First-principles data

- Ag2InAlO4 (P-3m1): r²SCAN ΔH_f -1.62 eV/atom
- Sr2Bi2O5 (#11): r2SCANh ΔH_f -2.11 eV/atom